Dy4CrMn3BeB15 (space group Pm), double counting: fixed, bands: r2scan, kelvin: 600; r2SCAN+DMFT at 600 K with a fixed double counting, paramagnetic, with an assumed rate for phonons; resistivity at 600 K by DMFT: 299 μΩ cm
Sr3HfV2O9 (space group P-3m1), double counting: following, bands: r2scan, kelvin: 600; r2SCAN+DMFT at 600 K, paramagnetic, with an assumed rate for phonons (remark: with mostly assumed scattering); resistivity at 600 K by DMFT: 261 μΩ cm
Ni3Sn-type Mn$_{3}$Sn; r2SCAN+DMFT at 600 K with a fixed double counting, paramagnetic, with an assumed rate for phonons; resistivity at 600 K by DMFT: 207 μΩ cm; paramagnet's Seebeck coefficient at 600 K by DMFT: 6 μV/K